Computed values

Calculations on ZrTi2CdIn2 (I4/mmm) (on the lattice of ZrTi2ZnIn2) with PET-OMat-S (machine-learned potential) (remark: without LO-TO splitting) yield a maximum zone-center phonon frequency (no LO-TO splitting) of 254 cm-1.
With PBEsol+D3, we obtain for Ca2PF (Pmmn) (+2% biaxial strain in the (001) plane) (remark: without LO-TO splitting) a maximum zone-center phonon frequency (no LO-TO splitting) of 355 cm-1.
Calculations on GaTlSSe (P63mc) (+3.6% biaxial strain in the (0001) plane, other dimensions held) with PET-MAD-S 1.6+D3(BJ) (machine-learned potential) (remark: without LO-TO splitting) yield a maximum zone-center phonon frequency (no LO-TO splitting) of 266 cm-1.
Calculations on Li6PO5F (F-43m) with SOGGA (remark: without LO-TO splitting) yield a maximum zone-center phonon frequency (no LO-TO splitting) of 1027 cm-1.
Calculations on GaZnIr2 (P4/mmm) with hybrid DFT (HSE06) (remark: without LO-TO splitting) yield a maximum zone-center phonon frequency (no LO-TO splitting) of 254 cm-1.
With PET-OMat-S+D3(BJ) (machine-learned potential), we obtain for ordered Mg0.5Cd0.5SnP2 (I-4) (remark: without LO-TO splitting) a maximum zone-center phonon frequency (no LO-TO splitting) of 371 cm-1.
Calculations on MoYN3 (Ama2) with DFT (r2SCAN) (remark: without LO-TO splitting) yield a maximum zone-center phonon frequency (no LO-TO splitting) of 930 cm-1.
With CHGNet 0.3.0 (machine-learned potential), we obtain for CsKH2I4 (I422) (at 2 GPa) (remark: without LO-TO splitting) a maximum zone-center phonon frequency (no LO-TO splitting) of 315 cm-1.
With BEEF-vdW, we obtain for PdPtTa2 (Cmmm) (+1% biaxial strain in the (001) plane) (remark: without LO-TO splitting) a maximum zone-center phonon frequency (no LO-TO splitting) of 185 cm-1.
With DFT (LDA), we obtain for GeP2 (germanium diphosphide) (Pa-3) (remark: without LO-TO splitting) a maximum zone-center phonon frequency (no LO-TO splitting) of 479 cm-1.
Calculations on Sr2GeTe2F2 (P-4m2) with PET-MAD-S 1.6 (machine-learned potential) (remark: without LO-TO splitting) yield a maximum zone-center phonon frequency (no LO-TO splitting) of 267 cm-1.
With DFT-PBEsol, we obtain for D03 AlCu3 (+1.5% uniaxial strain along [111]) (remark: without LO-TO splitting) a maximum zone-center phonon frequency (no LO-TO splitting) of 300 cm-1.
Calculations on NaRbBi2Se4 (C2) with DFT (r2SCAN) (remark: without LO-TO splitting) yield a maximum zone-center phonon frequency (no LO-TO splitting) of 180 cm-1.
With PET-OMat-S (machine-learned potential), we obtain for Pt2Co3Fe (P2/m) (remark: without LO-TO splitting) a maximum zone-center phonon frequency (no LO-TO splitting) of 263 cm-1.
Calculations on V4CoTiHf2Ge4 (Amm2) (at 10 GPa) with PET-OMat-S (machine-learned potential) (remark: without LO-TO splitting) yield a maximum zone-center phonon frequency (no LO-TO splitting) of 350 cm-1.
With EAM (force field), we obtain for L12 Au3Ni (Pm-3m) (remark: without LO-TO splitting) a maximum zone-center phonon frequency (no LO-TO splitting) of 156 cm-1.